Calculated properties

Task: estimate the LDA result for TaPt2S3Se3 (space group P3m1).
Answer: theoretical band gap Eg 0.00 eV

Task: estimate the PBEsol result for Th3N4 (space group R-3m).
Answer: theoretical Eg (direct) 1.788 eV

Task: estimate the vdW-DF3-opt2 result for LaIBr2 (space group Cmc2_1).
Answer: ΔEf -2.19 eV atom⁻¹

Q: What does PET-OMAD-S (machine-learned potential) give for CaYS2 (space group P6_3/mmc)?
A: The ΔEf is -2.12 eV atom⁻¹.

Q: What does PBEsol give for Cu3Au-type MnNi3 (biaxial ε∥ = -1.6%, (001) plane)?
A: The density of states within about 0.2 eV of the Fermi energy is 1.157 states/eV per atom, the mean Fermi velocity ⟨vF⟩ is 2.348 10⁵ m/s, the spin polarization near EF is 15.40 %, the max. atomic spin moment ms is 2.999 Bohr magnetons, the strain energy per atom is 5.251 meV/atom and the average in-plane stress (tensile positive) is -5.050 GPa.
In experiments on unstrained MnNi3 (Pm-3m), the ordered moment is 3.18 μB (powder, for Mn, ordered, W = 0.905, neutron diffraction).

Task: estimate the rVV10 result for ZrVBr6 (space group P-31m) (external pressure of 4.5 GPa).
Answer: theoretical band gap Eg 0.25 eV

Q: What does r2SCAN+D4 give for CsKAuP (space group P2_1/m) (external pressure of 2 GPa) (remark: doubtful)?
A: The average ε∞ is 6.661 and the directionally averaged long-wavelength refractive index is 2.581.

Task: estimate the PET-MAD-S 1.6 (machine-learned potential) result for Ti4Si3Ge (space group C2/m).
Answer: lowest Γ-point phonon frequency excluding acoustic modes (imaginary reported as negative) 88.18 1/cm